Simulation summary

tetragonal K<sub>2</sub>MgH<sub>4</sub> (I4/mmm, #139), scandium incorporated on the magnesium sublattice; HSE; (1+/0) thermodynamic transition level above the valence band edge 2.93 eV; (1+/0) thermodynamic transition level below the conduction band edge 1.58 eV; (0/1-) thermodynamic transition level above the valence band edge 4.46 eV; (0/1-) thermodynamic transition level below the conduction band edge 0.05 eV
rhombohedral ScIn(BO<sub>3</sub>)<sub>2</sub> (R-3, #148), silicon incorporated on the boron sublattice; r²SCAN with HSE06 band edges; (1+/1-) thermodynamic transition level above the valence band edge 4.62 eV; (1+/1-) thermodynamic transition level below the conduction band edge 1.35 eV
α-Ga<sub>2</sub>O<sub>3</sub>, interstitial oxygen; HSE; (2+/1+) thermodynamic transition level above the valence band edge 0.46 eV; (2+/1+) thermodynamic transition level below the conduction band edge 4.17 eV; (1+/0) thermodynamic transition level above the valence band edge 1.33 eV; (1+/0) thermodynamic transition level below the conduction band edge 3.29 eV; (0/2-) thermodynamic transition level above the valence band edge 3.52 eV; (0/2-) thermodynamic transition level below the conduction band edge 1.10 eV
orthorhombic CaB<sub>4</sub>S<sub>7</sub> (Pmn2<sub>1</sub>, #31), lithium incorporated on the calcium sublattice; HSE (remark: further charges may be stable); (0/1-) thermodynamic transition level above the valence band edge 0.39 eV; (0/1-) thermodynamic transition level below the conduction band edge 3.38 eV
tetragonal GaAlSb<sub>2</sub> (I-42d, #122), antisite antimony on the gallium sublattice; r²SCAN+rVV10 with HSE06 band edges; (1-/2-) thermodynamic transition level above the valence band edge 1.39 eV; (1-/2-) thermodynamic transition level below the conduction band edge 0.03 eV
orthorhombic Ca<sub>2</sub>PdO<sub>4</sub> (Pbam, #55), vacant oxygen site, site 4g at 0.21 0.05 0; HSE (remark: further charges may be stable); (1+/0) thermodynamic transition level above the valence band edge 0.59 eV; (1+/0) thermodynamic transition level below the conduction band edge 1.85 eV; (0/1-) thermodynamic transition level above the valence band edge 1.33 eV; (0/1-) thermodynamic transition level below the conduction band edge 1.11 eV; (1-/2-) thermodynamic transition level above the valence band edge 2.13 eV; (1-/2-) thermodynamic transition level below the conduction band edge 0.31 eV
anatase TiO2 (I41/amd), interstitial Ti; r²SCAN with HSE06 band edges (remark: further charges may be stable); (4+/3+) thermodynamic transition level above the valence band edge 3.28 eV; (4+/3+) thermodynamic transition level below the conduction band edge 0.36 eV
delafossite CuRhO2 (R-3m), N on O's site; HSE; (0/1-) thermodynamic transition level above the valence band edge 0.68 eV; (0/1-) thermodynamic transition level below the conduction band edge 1.57 eV
orthorhombic HfSnS<sub>3</sub> (Pnma, #62), antisite tin on the sulfur sublattice, site 4c at 0.17 0.25 0.49; HSE (remark: further charges may be stable); (1+/0) thermodynamic transition level above the valence band edge 1.08 eV; (1+/0) thermodynamic transition level below the conduction band edge 0.59 eV; (0/1-) thermodynamic transition level above the valence band edge 1.13 eV; (0/1-) thermodynamic transition level below the conduction band edge 0.54 eV; (1-/2-) thermodynamic transition level above the valence band edge 1.34 eV; (1-/2-) thermodynamic transition level below the conduction band edge 0.33 eV
beta-MgMoO<sub>4</sub>, vacant oxygen site, site 8j at 0.14 0.36 0.61; HSE; (2+/1+) thermodynamic transition level above the valence band edge 2.86 eV; (2+/1+) thermodynamic transition level below the conduction band edge 2.34 eV; (1+/0) thermodynamic transition level above the valence band edge 3.51 eV; (1+/0) thermodynamic transition level below the conduction band edge 1.68 eV
orthorhombic InSiP<sub>3</sub> (Pnma, #62), germanium incorporated on the phosphorus sublattice, site 8d at 0.1 0.07 0.59; r²SCAN with HSE06 band edges; (0/1-) thermodynamic transition level above the valence band edge 0.02 eV; (0/1-) thermodynamic transition level below the conduction band edge 0.49 eV
monoclinic AgInSeS (Cc, #9), antisite silver on the indium sublattice; r²SCAN+rVV10 with HSE06 band edges (remark: further charges may be stable); (1-/2-) thermodynamic transition level above the valence band edge 1.08 eV; (1-/2-) thermodynamic transition level below the conduction band edge 0.14 eV